Calculated properties

We ran PBEsol on tetragonal SnAlFe$_{6}$ (P4/mmm) and found that its lattice constant a is 4.048 Å, its lattice constant c is 5.919 Å, its density is 8.230 g/cm³ and its mean distance to the nearest neighbour is 2.483 Å.

When Bi6O8S (R-3) is calculated with SevenNet-l3i5 (machine-learned potential), the bulk modulus is 13 GPa.

We ran HSEsol on tetragonal Ni$_{4}$PtWSi$_{6}$ (P4mm) and found that its density of states within about 0.4 eV of the Fermi level is 0.222 states/eV per atom.

We ran HSE06 on cubic AgNi$_{4}$Se$_{8}$ (F$\bar{4}$3m) (uniaxially strained by +1.6% along [111]) and found that its density of states within about 0.4 eV of the Fermi level is 0.416 states/eV per atom, its energy relative to the unstrained cell is 1.207 meV/atom and its uniaxial stress, positive in tension is 1.210 GPa.

We ran rVV10 on monoclinic C$_{14}$H$_{24}$Si$_{2}$ (C2/m) (remark: doubtful) and found that its mean electron effective mass is 2.57 m_e.

We ran PBEsol on monoclinic Hg$_{5}$SnSeTe$_{5}$ (Pm) and found that its computed band gap is 0.0 eV.

When monoclinic Bi$_{3}$Ba$_{2}$Au$_{8}$Sb (Pm) is calculated with HSE06, the computed band gap is 0.0 eV.

When hexagonal GaMn$_{4}$C$_{2}$As (P$\bar{6}$m2) (at a pressure of 1.5 GPa) is calculated with r²SCAN, the reflectance at 589 nm is 52.75 %, the refractive index at 589 nm is 3.585, the extinction coefficient at 589 nm is 3.054, the refractive index at 193 nm is 1.518 and the extinction coefficient at 193 nm is 2.580.